With DFT (r2SCAN), we obtain for TiV₂Ru (space group Immm) a size of the V NMR quadrupolar coupling C_Q of 1.43 MHz, a highest V NQR frequency of 0.286 MHz, an EFG V_zz (Ru) of -5.91 ×10²¹ V/m², an asymmetry parameter of the electric field gradient at Ru of 0.08, a size of the Ru NMR quadrupolar coupling C_Q of 65.7 MHz and a highest Ru NQR frequency of 19.7 MHz.

With DFT (r2SCAN), we obtain for VCoIr₂ (space group P4/mmm) an ε_2 at 3 eV excluding the intraband (Drude) term of 28 and an ε_2 at 5 eV excluding the intraband (Drude) term of 8.4.